compound & case & functional & remark & quadrupole coupling eQVzz/h of ¹¹⁵In [MHz] & net spin on the atom (in its Voronoi cell) [electrons] \\
\hline
bixbyite indium(III) oxide & Ga$_{In}$-Mo$_{In}$ associate, charge +2, spin 1/2, on the In site with 6 O at a mean 2.19 Å and the In site with 6 O at a mean 2.19 Å, about C1 symmetry, nucleus: In with 6 O at 2.11 to 2.30 Å, 3.37 Å from the atom with the most spin & r2SCAN on HSE06 geometries & - & 166 & 0.012 \\
baddeleyite-type hafnia & In$_{Hf}$-H$_{i}$ associate, charge -1, spin 1/2, about C1 symmetry, nucleus: In with 7 O at 2.09 to 2.37 Å, part of the defect, 4.22 Å from the atom with the most spin & r2SCAN on HSE06 geometries & this charge is never the stable one & 126 & 0.000 \\